DFT results

Q: What does r2SCAN+rVV10 give for the band of the Hf-O stretch of O bonded to Hf and Ta (one mode per cell) at the reacting site after the step Ta-O-H* + HfCl4 → Ta-O-HfCl3* + HCl (earlier: TaCl5 binds at O-H and loses Cl as HCl, then H2O replaces the grafted group's Cl with OH, releasing HCl (four times)) on hydroxylated (101) face of α-cristobalite SiO2 with 4.9 OH nm⁻² present as single silanols (lateral cell size 1.6 nm²) (remark: the product may have lower forms)?
A: The avg. bond length (stretching bonds) is 2.004 Å, the Cartesian spring constant between the bonded atoms along the internuclear axis is 12.8 eV/Å² and the relative contribution of the named vibration to the band is 39 %.